DFT results

Pd in place of one Al atom 4.7 Å below the Al-terminated θ-CuAl2(001) surface; rev-vdW-DF2; Pd height above the topmost atoms of the clean surface -4.69 Å; Δr(Pd) relative to the lattice site 0.25 Å; distance between Pd and the closest Al atom 2.52 Å; distance between Pd and the closest Cu atom 2.71 Å; Bader charge on Pd -1.15 e; maximum host-atom displacement 0.19 Å